Q: What does RPBE//r2SCAN+rVV10 give for the reaction Si-H* + SiMe3(NEt2) → Si-SiMe3* + HNEt2 (ligand exchange on a hydrogen-ended surface) on H-saturated Si(100)-(2×1) dimer surface, one H per dimer atom (surface supercell of 1.18 nm²) (remark: not checked against measurements)?
A: The adsorption energy before reaction (negative if bound) is 0.44 eV, the ΔE_rxn from the separated reactants to the separated products is 0.23 eV, the product-complex energy relative to the separated reactants (products adsorbed, not yet desorbed) is 0.47 eV and the E_des (product) is -0.25 eV.